Simulation summary

r²SCAN run on ScRhPdSb (space group F-43m) (remark: metallic, and in good metals electrons carry most of the heat) finished: bulk over shear modulus = 7.12, longitudinal sound speed = 4.37 km/s, transverse sound speed = 1.50 km/s, mean sound speed = 1.71 km/s, Debye temperature = 198 K, minimum lattice thermal conductivity = 0.62 W/(m K)
r²SCAN run on NaLiHfO₃ (space group C2/c) finished: nearest neighbours (Li–O) = 2.01 Å, nearest neighbours (Hf–O) = 2.08 Å, nearest neighbours (Na–O) = 2.26 Å
r²SCAN run on RbAlO2 (space group Fd-3m) finished: shear modulus = 46.8 GPa, Young's modulus = 122 GPa, Poisson ratio = 0.30, density = 3.71 g/cm³, hydrostatic bulk modulus = 101 GPa, universal anisotropy index = 2.7
r²SCAN run on Sc₆Pd₂Zn (space group Immm) finished: formation energy = -0.49 eV per atom
r²SCAN run on CaRh6Zn5 (space group Immm) finished: absorption of a small sphere in water (400 to 700 nm) = 20 μm²/μm³, absorption of a small sphere in water (700 to 1350 nm) = 6.6 μm²/μm³
r2SCAN+U run on Ni2HfGeO6 (space group R3) finished: mean Bader charge (Ni) = 1.31 e, mean Bader charge (Hf) = 2.71 e, mean Bader charge (Ge) = 2.54 e, mean Bader charge (O) = -1.31 e
r²SCAN run on Y₄ZnInAl₂ (space group R3̄m) finished: absorption of a small sphere in water (400 to 700 nm) = 13 μm²/μm³, absorption of a small sphere in water (700 to 1350 nm) = 2.9 μm²/μm³
r2SCAN shifted to the HSE06 gap run on Cs3Be2PaO6 (space group P-3m1) finished: onset of direct absorption at 1 per μm = 5.09 eV, calculated onset above band gap = 0.75 eV, onset of direct absorption at 10 per μm = 5.43 eV, direct absorption at 589 nm = 0.00 per μm, efficiency of an ideal solar cell 0.5 μm thick by direct absorption = 0.0 %
r²SCAN run on CaAg₄Au₄ (space group I4/mmm) finished: reflectance (450 nm) = 62 %, reflectance (550 nm) = 73 %, reflectance (633 nm) = 77 %, reflectance (650 nm) = 77 %
r²SCAN run on MgCrRh₄Ga₂ (space group P4/mmm) finished: volume = 13.7 Å³ per atom
r²SCAN run on Sr₂CaAu₂ (space group P4/mbm) finished: states at Fermi level with spin-orbit coupling = 0.70 per eV per atom
r2SCAN+rVV10 run on La₅CuBi₃ (space group P6₃/mcm) finished: quadrupole coupling size (Bi) = 103 MHz, highest NQR line (Bi) = 15.8 MHz
HSE run on BaFePoO₆ (space group C2) finished: calculated band gap = 1.78 eV
r²SCAN run on RhPdSn₂ (space group Pmc2₁) finished: elastic constant (C44) = 71.0 GPa, elastic constant (C55) = 90.4 GPa, elastic constant (C66) = 47.7 GPa
r²SCAN run on HfTaNi₆ (space group P6̄m2) finished: colour CIELAB (L*) = 81, colour CIELAB (a*) = -1, colour CIELAB (b*) = -4, colour CIELAB (C*) = 4
r²SCAN run on Ag2Au6Ge (space group Cmmm) finished: absorption of a small sphere in water (400 to 700 nm) = 24 μm²/μm³, absorption of a small sphere in water (700 to 1350 nm) = 2.0 μm²/μm³
r2SCAN shifted to the HSE06 gap + spin-orbit coupling run on Bi₂CuTaO₆ (space group P2₁/c) finished: calculated onset above band gap = 0.21 eV, onset of direct absorption at 10 per μm = 2.98 eV, direct absorption at 589 nm = 0.00 per μm, efficiency of an ideal solar cell 0.5 μm thick by direct absorption = 12.1 %
r²SCAN run on NaPdNp₂S₄ (space group Cmcm) finished: resistivity times mean free path along worst axis = 578 ×10⁻¹⁶ Ω m², spin polarisation of current = 87 %
r²SCAN run on LiYCu₂P₂ (space group P3̄m1) finished: permittivity at 633 nm (ε1) = 8.9, permittivity at 633 nm (ε2) = 15
r²SCAN run on La3IrPd2Sn3 (space group P-62m) finished: permittivity at 633 nm (ε1) = 6.1, permittivity at 633 nm (ε2) = 21
r²SCAN run on Ni₈B₂As (space group C2/m) finished: plasma frequency = 3.67 eV, rms Fermi velocity = 2.88 ×10⁵ m/s, resistivity times mean free path = 11.6 ×10⁻¹⁶ Ω m², lowest plasma frequency = 2.85 eV, highest plasma frequency = 4.39 eV, resistivity times mean free path along best axis = 8.65 ×10⁻¹⁶ Ω m²
r²SCAN run on GdCrOS₂ (space group C2/m) finished: largest spin moment within a sphere = 6.85 μB
r²SCAN run on Y₂BiRuO₈ (space group Cmmm) finished: sizes of spin moments (with spin-orbit coupling, Ru) = 0.56 μB
r²SCAN run on Y₈RhGa₂ (space group C2/m) finished: plasma frequency = 1.78 eV, rms Fermi velocity = 2.16 ×10⁵ m/s, resistivity times mean free path = 35.8 ×10⁻¹⁶ Ω m², lowest plasma frequency = 1.61 eV, highest plasma frequency = 1.96 eV, resistivity times mean free path along best axis = 29.8 ×10⁻¹⁶ Ω m²